Calculations on orthorhombic YMnB (Cmcm, No. 63) with r2SCAN+rVV10 yield a V/N of 17.0 A^3/atom.

Calculations on monoclinic LaNbF7 (P2_1/c, No. 14) with r2SCAN+rVV10 yield a formation energy from the elements of -3.80 eV atom⁻¹.

With DFT (r2SCAN), we obtain for orthorhombic BaZrSe2S (Pnma, No. 62) an electronic dielectric permittivity εel (r2SCAN meta-GGA) of 7.82.

With r2SCAN+U, we obtain for a (011) slab of monoclinic NiTeO4 (P2_1/c, No. 14) an ionization potential (IP) of 7.57 eV.

With r2SCAN+U, we obtain for monoclinic Cr4Ti5Si3O20 (C2, No. 5) a formation energy from the elements of -2.89 eV atom⁻¹.

Calculations on Cu4I3Br (I-42m) with hybrid DFT (HSE06) yield a calculated lowest direct bandgap of 2.53 eV.

With r2SCAN+rVV10, we obtain for trigonal Se (P-3m1, No. 164) a formation energy from the elements of 0.19 eV atom⁻¹. Measurements on Se (amorphous) find a formation enthalpy of 5 kJ/mol (relative to trigonal Se).

With r2SCAN+U, we obtain for Ti2Ge2O5 (Pnma) a total magnetic moment per atom of 0.00 μ_B/atom.

With r2SCAN+rVV10, we obtain for V2MoO8 (P21/m) a formation energy from the elements of -2.32 eV atom⁻¹.

With DFT (r2SCAN), we obtain for a (032) slab of monoclinic Ir2WO6 (P2/c, No. 13) a vacuum work function of 5.02 eV.

Calculations on C15 ScFe2 with DFT (r2SCAN) yield a shear elastic modulus of 65 GPa and an elastic modulus (E) of 164 GPa.

Calculations on monoclinic MnPdGe2 (P2_1/m, No. 11) with DFT (r2SCAN) yield a V/N of 15.8 A^3/atom.

Calculations on PtInSi2 (P21/m) with DFT (r2SCAN) yield a V/N of 19.3 A^3/atom.

Calculations on monoclinic GdSc3O6 (P2_1/c, No. 14) with DFT (r2SCAN) (remark: the magnetic order is undecided) yield a total magnetic moment per atom of 0.70 μ_B/atom.

Calculations on ZnGe2(NH3)2(CH3)2SeS3 (P1) with hybrid DFT (HSE06) yield a calculated band gap Eg of 3.67 eV.

Calculations on tetragonal VMn2 (I4/mmm, No. 139) with PBEsol+DMFT at 600 K with a fixed double counting, paramagnetic yield a DMFT gap in the paramagnetic phase of 0.0 eV, a ratio of the DMFT effective mass to the band mass of 3.50, a DMFT electronic specific heat coefficient per formula unit of 52.3 mJ/(mol K²), a maximum root-mean-square z component of the instantaneous local moment in DMFT of 2.76 μB and a long-time local moment from DMFT of 1.92 μB.

Calculations on the (111) surface of ZrNbFe2Co2Ga2 (P-4m2) with r2SCAN+rVV10 yield a vacuum work function of 3.96 eV.

Calculations on triclinic BiGeS4 (P-1, No. 2) with DFT (r2SCAN) yield a formation energy from the elements of -0.32 eV atom⁻¹.

With r2SCAN+U, we obtain for a (101) slab of tetragonal CaZn3Fe8O16 (I-42d, No. 122) (remark: may be polar) an E_surf of 1.39 J/m^2.

Calculations on a (101) slab of orthorhombic Cu2AuSn (Pmmn, No. 59) with DFT (r2SCAN) yield a vacuum work function of 4.40 eV.

Calculations on Cr2CuAs2 (Cmcm) with r2SCAN+rVV10 yield a maximum local magnetic moment of 2.94 μB, a μ0M of 0.00 T, a magnitude of the spin polarization at the Fermi level of 0.00 % and an energetic preference for ferromagnetism over the lowest-lying alternative ordering of -60 meV per magnetic atom.

Calculations on monoclinic GaMoO2 (P2_1/m, No. 11) with DFT (r2SCAN) yield a formation energy from the elements of -1.59 eV atom⁻¹.

Calculations on Cs4Pb8Sn (I4mm) with r2SCAN+rVV10 yield a crystal density of 6.55 g/cm³, an energy above the convex hull of competing phases of 15 meV/atom and a cohesive energy of 2.71 eV atom⁻¹.

With DFT (r2SCAN), we obtain for hexagonal TiWC2 (P6_3/mmc, No. 194) a formation energy from the elements of -0.57 eV atom⁻¹.